DFT results

[LAK on r²SCAN geometries] low-density amorphous InGaZnO₄ (5.24 g/cm³), O atom (bonded to 2 Ga and 2 Zn; 3.98 Å from the defect) at interstitial H (charge -1; as a hydroxyl; nearest metals In at 2.4 Å, In at 2.5 Å, Zn at 2.6 Å, Zn at 2.8 Å and Ga at 3.1 Å) (remark: such values missed their lab check; a learned potential made the glass; metals trap two of the electrons, and in HSE06 such forms are almost never as stable as charge +1; includes a lasting rearrangement of the glass): ¹⁷O QCC (C_Q) = 2.48 MHz
[LAK on r²SCAN geometries] a-InGaZnO (In:Ga:Zn = 2:1:1), O atom (bonded to 1 In, 2 Ga and 1 Zn at 1.87 to 2.31 Å), defect-free, quenched sample 7 (remark: such values missed their lab check; a learned potential made the glass): ¹⁷O QCC (C_Q) = 2.79 MHz